Crystal & Space group & Functional & Lowest optical phonon frequency at Γ (imaginary shown as negative) [cm⁻¹] \\
\hline
Ba3RhVO7 & I4mm & MACE-MPA-0 (machine-learned potential) & -249.6 \\
SrCaMg₄Sb₄ & #10 & PET-OMat-S (machine-learned potential) & 60.55 \\